{"formula": "the reaction Al(N(CH3)2)2* + TiF4* → Al(N(CH3)2)2F* + TiF3* on Al-terminated Al3Ti(110)", "xc": "r2SCAN+rVV10//rev-vdW-DF2", "remark": "the same calculation in rev-vdW-DF2 missed its lab check", "barrier height from the separately adsorbed reactants [eV]": 0.59}
{"formula": "amorphous InGaZnO4 (a-InGaZnO4)", "case": "O atom (bonded to 1 In, 1 Ga and 1 Zn; 3.06 Å from the defect) at interstitial H (charge -1; as H on metal; nearest metals Zn at 1.7 Å, Zn at 1.7 Å, Ga at 2.8 Å, Zn at 3.4 Å and Ga at 3.5 Å)", "xc": "r2SCAN meta-GGA", "remark": "not checked against measurements; a learned potential made the glass; usually not the lowest form at this charge; includes a lasting rearrangement of the glass; without the cell's charged background, about 0.2 eV higher per unit of positive charge; with the core hole its sign may differ", "O 1s BE shift (initial state only) vs. mean O BE of the defect-free film [eV]": -0.16, "initial-state oxygen 1s core-electron binding energy minus that of the same atom without the defect [eV]": 0.18}
{"formula": "transition state in the aqueous cleavage of the Si-O bond of Si(CH3)-O at a corner of the cage Si4O6, whose other corners bear H (a cluster model of a low-k organosilicate) by water (helped by H3PO4)", "case": "3 further explicit waters, etchant at 1 mol/L, direct path with no adduct; at this point: Si-O forms, Si-O breaks and 4 H transfers", "xc": "ωB97M-V/SMD//B3LYP-D4", "Wiberg bond index of the Si–O bond to the leaving group": 0.33, "IAO atomic charge at the Si centre [e]": 1.76, "partial charge on the leaving oxygen from intrinsic atomic orbital analysis [e]": -0.91, "Wiberg bond index of the forming Si–O bond": 0.42}
{"formula": "a single W adatom on Si(100)-(2×1), with one H on each dimer atom", "case": "including any reaction with the surface", "xc": "rev-vdW-DF2", "remark": "the same calculation in r2SCAN+rVV10 missed its lab check; an atom lies within the surface; it reacts with the surface, and a lower structure may well be missing", "binding energy relative to the free atom (positive = bound) [eV]": 4.53}
{"formula": "layered hexagonal (held flat) GaN with Y on 33.3% of the cation sites", "case": "stress-free, one quasi-random Ga32Y16N48 cell", "xc": "r2SCAN+rVV10", "remark": "not checked against measurements", "energy relative to the wurtzite phase [meV per formula unit]": 250.6}
{"formula": "hydroxylated α-Al2O3(0001) with 15.3 bridging OH/nm²", "case": "reaction O-H* + (O)2MoF4* → (O)3MoF3* + HF (later ligand exchange; following O-H* + MoF6 → O-MoF5* + HF and then O-H* + O-MoF5* → (O)2MoF4* + HF; the grafted Mo is bonded to two O and one OH of the surface), 1.37 nm² surface cell", "xc": "ωB97M-V//r2SCAN+rVV10", "remark": "not checked against measurements", "energy of reaction to the separated products [eV]": 0.94, "overall reaction energy to separated products, best site found [eV]": -0.01, "ΔE_rxn (adsorbed products, before desorption) [eV]": 0.36, "product desorption energy [eV]": 0.58}
{"formula": "zinc-blende GaAs", "sg": "F-43m", "case": "P on Ga's site, net spin 1 μB at charge +1 and 0 μB at charge 0, in a metastable form at charge 0", "xc": "r2SCAN meta-GGA", "remark": "the same atoms are lower as another defect; such energies were too low in their lab check", "photon energy of vertical emission on electron capture at charge +1, if radiative [eV]": 0.10, "optical ionization energy (vertical) for electron detrapping from charge 0 [eV]": 0.35, "Eem for hole capture at q = 0 (vertical, if radiative) [eV]": 0.61, "vertical photoionization energy for hole emission from charge state +1 [eV]": 0.85}
{"formula": "CuAl", "sg": "C2/m", "case": "Al vacancy, the 4i Al site whose nearest neighbor is Cu at 2.50 Å, cell with β = 125°", "xc": "PBEsol + defect scattering theory", "remark": "not checked against measurements", "direction-averaged residual resistivity per atomic percent in the dilute limit [μΩ cm per at.%]": 8.51}